| Crystal | Symmetry | Case | Theory | Remark | Result |
|---|---|---|---|---|---|
| α-quartz silicon dioxide | - | S-for-O substitution paired with a S-for-O substitution, lowest-energy configuration for each charge state | DD-r²SCAN | depends on the cell's size; not checked against measurements | relaxation volume for q = +2, E_F at the VBM 16.6 Å3; charge-state +2 relaxation volume, Fermi level pinned to the conduction band edge 57.9 Å3; rate of change of the formation energy with equibiaxial tensile strain in (001), charge +2, Fermi level at the top of the valence band -113 meV/%; rate of change of the formation energy with uniaxial-stress tensile strain along [100], q = +2, Fermi energy at the valence band edge, lowest value over orientations -54 meV/%; maximum strain derivative of the defect formation energy over orientations, uniaxial tension along [100], charge state +2, Fermi level at the VBM -38 meV/% |
| monoclinic HfO2 | P21/c | Te on O's site, charge -1, spin 1/2, on the O site with 3 Hf at a mean 2.08 Å, about C1 symmetry, nucleus: Te with 4 Hf at 2.58 to 2.91 Å and 4 O at 2.68 to 2.95 Å, part of the defect, 2.58 Å from the atom with the most spin | HSE | the isotropic part lacks core polarization; in a test radical the isotropic part was over 25% off the all-electron value | smallest-magnitude principal value of the ¹²⁵Te hyperfine tensor 79.3 MHz; second-largest-magnitude principal hyperfine constant of ¹²⁵Te 81.2 MHz; tellurium-125 hyperfine principal value, largest by magnitude 95.0 MHz |